Simulation summary

Q: What does PBEsol on HSE06 geometries give for Zr_Hf–C_O in baddeleyite-type HfO2 (defect charge +3, S = 1/2, O position (3 × Hf, d_avg = 2.08 Å), ~C1 point symmetry)?
A: The total net spin on carbon atoms is 0.49 electrons, the total net spin on hafnium atoms is 0.17 electrons, the total net spin on oxygen atoms is 0.33 electrons and the total net spin on zirconium atoms is 0.01 electrons.

Task: estimate the PBEsol on HSE06 geometries result for a Co_Si center in 3C-SiC (3C phase, -1 charge state, spin-2 state, near-D_2d geometry) (remark: not a gapped ground state in this method).
Answer: total net spin on carbon atoms 1.24 electrons, total net spin on cobalt atoms 2.28 electrons and total net spin on silicon atoms 0.47 electrons

Task: estimate the PBEsol on HSE06 geometries result for a Hg_C center in C (space group Fd-3m) (S = 1/2 center, net charge -1, symmetry ~C3v) (remark: a mean over unlike nuclei or directions).
Answer: total net spin on carbon atoms 0.84 electrons and total net spin on mercury atoms 0.16 electrons

Task: estimate the r2SCAN on HSE06 geometries result for Zr_Si–C_O in α-quartz SiO2 (defect charge +1, electron spin 1/2, point symmetry ~C1) (remark: a lower, rearranged state exists).
Answer: total net spin on carbon atoms 0.63 electrons, total net spin on oxygen atoms 0.25 electrons, total net spin on silicon atoms 0.04 electrons and total net spin on zirconium atoms 0.07 electrons

Q: What does PBEsol on HSE06 geometries give for Ta_Zr–C_O in m-ZrO2 (defect charge 0, S = 1/2, O position (4 × Zr, d_avg = 2.21 Å), ~C1 point symmetry) (remark: this charge is never the stable one)?
A: The total net spin on carbon atoms is 0.63 electrons, the total net spin on oxygen atoms is 0.25 electrons, the total net spin on tantalum atoms is 0.00 electrons and the total net spin on zirconium atoms is 0.12 electrons.

Task: estimate the PBEsol on HSE06 geometries result for F_O–C_O in bixbyite In2O3 (space group Ia-3) (defect charge 0, electron spin 1/2, point symmetry ~C1) (remark: this charge is never the stable one).
Answer: total net spin on carbon atoms 0.61 electrons, total net spin on fluorine atoms 0.01 electrons, total net spin on indium atoms 0.09 electrons and total net spin on oxygen atoms 0.30 electrons